Simulation summary

MS1 run on ReO3 (No. 182) finished: DOS near EF (about ±0.4 eV) = 0.266 states/eV per atom, energy relative to the Pm-3m phase = 86.85 meV/atom
AM05 run on Zr2VWCo2Si4 (No. 21) finished: DOS near EF (about ±0.4 eV) = 0.923 states/eV per atom, spin polarization near EF = -6.58 %, maximum site-projected spin moment = 0.865 μ_B
r2SCAN run on Sc2Nb2SnGe (Imma) finished: DOS near EF (about ±0.4 eV) = 0.737 states/eV per atom, maximum zone-centre phonon frequency ω_max of the modelled cell = 260.9 cm^-1
LDA run on MgZn3Zr4Rh4 (I4mm), -2.4% uniaxial strain along [001] finished: DOS near EF (about ±0.4 eV) = 0.632 states/eV per atom
v2-sregTM run on ordered SnW0.5Mo0.5Se4 (No. 156), keeping the Sn2WMoS8 lattice finished: DOS near EF (about ±0.4 eV) = 0.256 states/eV per atom
PBEsol run on Al6N4PAs (No. 156) finished: DOS near EF (about ±0.4 eV) = 0.145 states/eV per atom
r2SCAN run on Mn (No. 225) finished: DOS near EF (about ±0.4 eV) = 1.355 states/eV per atom, Hill shear modulus = 133.3 GPa, Hill-averaged Young's modulus = 349.6 GPa, elastic tensor component C11 = 409.5 GPa, elastic tensor component C12 = 257.8 GPa, elastic tensor component C44 = 194.5 GPa; vs experimental value: Mn (I-43m): shear modulus = 76 GPa, Young's modulus = 201.6 GPa (298 K)
PBEsol run on ThGeSe (I4/mmm) finished: DOS near EF (about ±0.4 eV) = 0.243 states/eV per atom, maximum zone-centre phonon frequency ω_max of the modelled cell = 188.7 cm^-1
LDA run on Sc5Nb2O12 (No. 12) finished: DOS near EF (about ±0.4 eV) = 0.064 states/eV per atom
r2SCAN run on MgAgF4 (No. 14) finished: DOS near EF (about ±0.4 eV) = 0.301 states/eV per atom
HSE06 run on Hf2Mn2Al3 (No. 191) (remark: not the ground state) finished: DOS near EF (about ±0.4 eV) = 0.495 states/eV per atom, spin polarization near EF = 26.23 %, maximum zone-centre phonon frequency ω_max of the modelled cell = 469.9 cm^-1, maximum site-projected spin moment = 4.176 μ_B
r2SCAN+SOC run on NbW2Mo9 (Immm), -0.75% biaxial strain in the (010) plane finished: DOS near EF (about ±0.4 eV) = 0.528 states/eV per atom, total energy per atom referenced to zero strain = 2.652 meV/atom, average in-plane stress (tensile positive) = -3.583 GPa
optB88-vdW run on CaMgAu2 (P4/mmm) finished: DOS near EF (about ±0.4 eV) = 0.400 states/eV per atom
r2SCAN+D3(BJ)-ATM run on Au3Tl2InO6 (No. 12) finished: DOS near EF (about ±0.4 eV) = 0.232 states/eV per atom
optB86b-vdW run on TiTa3Nb2N6 (No. 155) finished: DOS near EF (about ±0.4 eV) = 0.288 states/eV per atom
rMS-RPBEl run on ordered ScZr0.5Ti0.5Au4 (No. 139) finished: DOS near EF (about ±0.4 eV) = 0.364 states/eV per atom, spin polarization near EF = 20.10 %, maximum site-projected spin moment = 0.735 μ_B